First-principles data

Calculations on the gas-phase adduct of IrCl3 with N2H4 preceding oxidative addition to form Ir(NH2)2Cl3 (spin multiplicity 3) with r²SCAN-D4//ωB97X-D3(BJ) (remark: not checked against measurements; strong spin-orbit coupling is left out) yield a relative enthalpy ΔH at 298 K (isolated reactants taken as zero) of -183.9 kJ mol⁻¹.

Calculations on a single O adatom on clean NiAl(110) with r²SCAN+rVV10 (remark: not checked against measurements) yield an Eb of the adatom relative to the free atom (negative = bound) of -6.116 eV.

With r2SCAN, we obtain for Na substituting for Ca neighboring La substituting for Ca (Na_Ca–La_Ca) in fluorite CaF2 (charge 0, atom: Na with 8 F at 2.35 to 2.51 Å, part of the defect) a ground-state partial charge on sodium from Bader analysis of 0.91 e.

Calculations on Cd substituting for Ga neighboring Ca substituting for Ga (Cd_Ga–Ca_Ga) in alpha-GaN (net magnetization 0 μB (q = 0), 1 μB (q = -1)) with r²SCAN + one-dimensional multiphonon theory with HSE06 coupling (remark: the spin is unsure; may be a broken-symmetry spin state; depends on the cell's size; near or past the s-wave limit, so it only shows fast capture; such values missed their lab check badly, and real capture can be far faster) yield a hole capture cross section by direct multiphonon emission at 300 K for the defect in charge state -1 of 5.6e-14 cm².

With HSE06 on r²SCAN geometries, we obtain for an O atom (bonded to 1 In and 2 Ga; 1.68 Å from the defect) at interstitial H (charge +1; as a hydroxyl; nearest metals Ga at 2.5 Å, Ga at 2.6 Å, Ga at 2.8 Å, Ga at 2.9 Å and In at 3.1 Å) in amorphous ternary oxide containing indium and gallium in a mole ratio of 1 to 2 (remark: such values missed their lab check; a learned potential made the glass; includes a lasting rearrangement of the glass) an electric quadrupole coupling constant C_Q of the O-17 nucleus of -3.99 MHz.

Calculations on an ordered monolayer of the phosphonic acid C18H39O3P (R-PO(OH)2 → RPO3H* + H*, R = octadecyl, H* on a surface anion) on pristine (001) facet of monoclinic-phase ZrO2 with BEEF-vdW on rev-vdW-DF2 geometries (remark: not checked against measurements; the surface may rebuild to a lower form; a small difference, which magnifies errors; at one density or more, includes a rearrangement of the surface; at one density or more, protons moved, so the layer isn't quite the equation's product) yield an incremental reaction energy per added molecule (2.48 → 3.73 nm⁻², negative if exothermic) of -3.7 eV.

With harmonic transition-state theory on rev-vdW-DF2, we obtain for the reaction Si3H8* → SiH3SiH2* + SiH3* on Co/Si-terminated CoSi(100) precovered with 1.9 (EtCp) per nm² (supercell area of 1.56 nm²) (remark: this method missed its lab check on clean surfaces' barriers; it may split as it lands) a decadic logarithm of the forward rate coefficient in s⁻¹ at 200 °C of 8.3, a decadic logarithm of the forward rate coefficient in s⁻¹ at 300 °C of 9.1 and a decadic logarithm of the forward rate coefficient in s⁻¹ at 400 °C of 9.6.

With r2SCAN, we obtain for a Zn atom (bonded to 4 O; 2.23 Å from the defect) at interstitial H (charge -1; as a hydroxyl; nearest metals Zn at 2.2 Å, Zn at 2.4 Å, Zn at 2.5 Å, Zn at 2.6 Å and Zn at 2.7 Å) in amorphous ternary oxide containing gallium and zinc in a mole ratio of 1 to 2 (remark: not checked against measurements; a learned potential made the glass; metals trap two of the electrons, and in HSE06 such forms are almost never as stable as charge +1; includes a lasting rearrangement of the glass; without the cell's charged background, about 0.2 eV higher per unit of positive charge; with the core hole its sign may differ) a Zn 1s BE shift (initial state only) vs. mean Zn BE of the defect-free film of 0.07 eV and an initial-state zinc 1s core-electron binding energy minus that of the same atom without the defect of 0.05 eV.